* NaInS2 (R-3m): the study of doping limits (r2SCAN, against HSE06's band edges) n-type dopability limit below the conduction-band minimum (CBM) 0.18 eV, lowest Fermi level attainable by p-type doping, referenced to the VBM 0.55 eV